Calculated properties

compound	symmetry	case	functional	substitution energy [eV]
LaRhGe$_{3}$	I4mm	Sn at the Ge position (4-fold site), substitution level 1/15	DFT (PBEsol)	0.34